Simulation summary

[DFT (LDA)] ZrTiSe4, 2D sheet, biaxially strained in plane by +1% (remark: doubtful): density of states within about 0.2 eV of the Fermi level = 0.164 states/eV per atom
[DFT-PBE] WAlN2 (P3m1, #156), +3% biaxial strain parallel to (0001): density of states within about 0.2 eV of the Fermi level = 0.732 states/eV per atom, mean Fermi velocity = 2.253 10⁵ m/s, energy relative to the unstrained cell = 25.17 meV/atom, mean in-plane stress, positive in tension = 11.66 GPa
[vdW-DF-cx] TiCrN2 (P3m1, #156), ε_[0001] = -0.75%, uniaxial: density of states within about 0.2 eV of the Fermi level = 0.673 states/eV per atom, mean Fermi velocity = 3.369 10⁵ m/s, spin polarisation near the Fermi level = -19.35 %, largest spin moment on one atom = 2.041 μB
[DFT-PBEsol] Nb3ZrN4 (C2/m): density of states within about 0.2 eV of the Fermi level = 0.318 states/eV per atom